Computed values

At the ωB97M-V/C-PCM//B3LYP-D4 level, the breaking of the Cd-S bond in a cluster model of CdS, Cd(OH)(H₂O)₂-SH, on reaction with HBr in the aqueous phase (via initial addition of the incoming ligand to the metal, 1 M etchant as a preformed complex, 3 added explicit waters) (remark: this method missed its lab check; the change with temperature is unreliable; the metal has fewer neighbors than in many solids, so may react far more easily than its film; the metal may hold too few waters; ωB97M-V's barriers on metals are below measured ones) shows a log₁₀(k_TST/s⁻¹) per bond (80 °C, [preassociated etchant] = 1 M) of 5.6. According to DFT (r2SCAN), platinum impurity on a germanium site at a pure-edge Lomer dislocation in Ge (No. 227) (Burgers vector 1/2⟨110⟩, line along ⟨110⟩, glide plane (001), core structure: 5/7 ring, one defect per 16.1 Å of line) (remark: the crystal between the cell's cores is strongly sheared) has a d_NN(Pt), bulk, q = 0 of 2.40 Å, a q_Löwdin(Pt), bulk, defect charge 0 of 0.40 e and a relaxation volume Ω_rel in the bulk for charge state 0 of -1.4 Å3. At the r2SCAN ΔSCF on r2SCAN+rVV10 geometries level, an N atom (bonded to 2 C and Ti; N-C 1.45 Å, N-Ti 1.94 Å) of intact adsorbed Ti(NMe2)4 on bare Cu(111) (coverage 0.67 per nm²) (remark: its lab check passed, but had no case like this; the hole is probably overscreened in this small cell; a charge-transfer final state, so the main line may lie higher) shows a N 1s binding energy (referenced to the Fermi level, calibrated to one measured line) of 398.17 eV. According to DFT (r2SCAN), a Sc substitutional on Hf neighboring a Ta substitutional on Hf in ordered Hf₀.₅Zr₀.₅O₂ (No. 7) (ordered alloy, ground-state structure in each charge state) (remark: not checked against measurements) has a trace of the relaxation volume tensor for q = +1, E_F at the VBM of -2.8 Å3 and a relaxation volume for q = +1, E_F at the CBM of -0.8 Å3.